Within PBEsol on rescaled r²SCAN geometries, a free-standing 2.98 nm thick (001) film of TiSi2 in Fddd (with a the shortest axis and c the longest, 14 atomic layers, with 5.1 N atoms/nm² adsorbed in an ordered layer on the top face) (remark: not checked against measurements) is found to have a surface binding energy per adsorbed N atom with respect to ½ N2 (negative if favourable, not ZPE-corrected) of -1.47 eV.